{"formula": "hexagonal B6CrV2", "sg": "P6/mmm, #191", "xc": "MACE-MPA-0 (machine-learned potential)", "remark": "without LO-TO splitting", "highest optical phonon frequency at Γ [cm^-1]": 1013}
{"formula": "monoclinic AlBGaP3", "sg": "Cm, #8", "xc": "PBEsol", "remark": "without LO-TO splitting", "highest optical phonon frequency at Γ [cm^-1]": 689}
{"formula": "Co5RuAl6", "sg": "Cmmm", "xc": "PBEsol", "remark": "without LO-TO splitting", "highest optical phonon frequency at Γ [cm^-1]": 424}
{"formula": "rhombohedral CdPb4S3Se2", "sg": "R3m, #160", "xc": "SevenNet-l3i5 (machine-learned potential)", "remark": "without LO-TO splitting", "highest optical phonon frequency at Γ [cm^-1]": 229}
{"formula": "hexagonal Al2B6Mg", "sg": "P6/mmm, #191", "xc": "PBEsol", "remark": "without LO-TO splitting", "highest optical phonon frequency at Γ [cm^-1]": 966}
{"formula": "tetragonal NiRu2Ti", "sg": "P4/mmm, #123", "xc": "BEEF-vdW", "remark": "without LO-TO splitting", "highest optical phonon frequency at Γ [cm^-1]": 245}
{"formula": "cubic Al4Cu3Pt", "sg": "Im-3m, #229", "xc": "EAM (force field)", "remark": "without LO-TO splitting", "highest optical phonon frequency at Γ [cm^-1]": 322}
{"formula": "TiMo4Co", "sg": "C2/m", "xc": "EAM (force field)", "remark": "without LO-TO splitting", "highest optical phonon frequency at Γ [cm^-1]": 300}
{"formula": "tetragonal Ca2SSb2Sr2", "sg": "I4/mmm, #139", "xc": "PBEsol", "remark": "without LO-TO splitting", "highest optical phonon frequency at Γ [cm^-1]": 414}
{"formula": "Y3HfZn2Al6", "sg": "R3m", "xc": "PET-OMat-S (machine-learned potential)", "remark": "without LO-TO splitting", "highest optical phonon frequency at Γ [cm^-1]": 392}
{"formula": "orthorhombic Ni4Ru", "sg": "Immm, #71", "xc": "PET-OMat-S (machine-learned potential)", "remark": "without LO-TO splitting", "highest optical phonon frequency at Γ [cm^-1]": 263}
{"formula": "trigonal Li2Se2Sr", "sg": "P-3m1, #164", "xc": "r²SCAN", "remark": "without LO-TO splitting", "highest optical phonon frequency at Γ [cm^-1]": 355}
{"formula": "SrPdAl", "sg": "P-62m", "xc": "r²SCAN", "remark": "without LO-TO splitting", "highest optical phonon frequency at Γ [cm^-1]": 293}
{"formula": "tetragonal HfMnSb", "sg": "P4/nmm, #129", "xc": "MACE-MPA-0 (machine-learned potential)", "remark": "without LO-TO splitting", "highest optical phonon frequency at Γ [cm^-1]": 211}
{"formula": "monoclinic AsLuO6Sr2", "sg": "C2/m, #12", "xc": "MACE-MPA-0 (machine-learned potential)", "remark": "without LO-TO splitting", "highest optical phonon frequency at Γ [cm^-1]": 748}
{"formula": "tetragonal AsTeU", "sg": "P4/nmm, #129", "case": "+4.5% (001) biaxial strain, out-of-plane dimension fixed", "xc": "r²SCAN", "remark": "doubtful; without LO-TO splitting", "highest optical phonon frequency at Γ [cm^-1]": 161}